Computed values

At the DFT-r2SCAN level, RhSn2 (Cmce) shows a density of states N(E) averaged over approximately EF ± 0.4 eV of 0.353 states/eV per atom.